DFT results

Formula & Symmetry & Case & Functional & Calculated smallest direct gap [eV] \\
\hline
Pb$_{2}$ZrSnO$_{6}$ & Pmm2, orthorhombic & +2% biaxial strain in the (001) plane & evGW@r2SCAN & 3.971 \\